Simulation summary

r²SCAN+rVV10 gives the magnesium silver aluminum selenide MgAgAlSe₃ [Cc, #9] (remark: doubtful: it includes the strain energy of another functional's geometry) an enthalpy of formation of -0.94 eV/atom.
r²SCAN predicts that intermetallic Nb₂Co₂GaBi [I4̄2d, #122] has an enthalpy of formation of -0.19 eV/atom.